DFT results

We ran RPBE on diffusion of the pair of substitutional O and a vacancy on N sites along the (0001) twin boundary in WC-type TaN (remark: not checked against measurements) and found that its segregation energy from the same defect in bulk TaN (negative if bound) is -1.79 eV.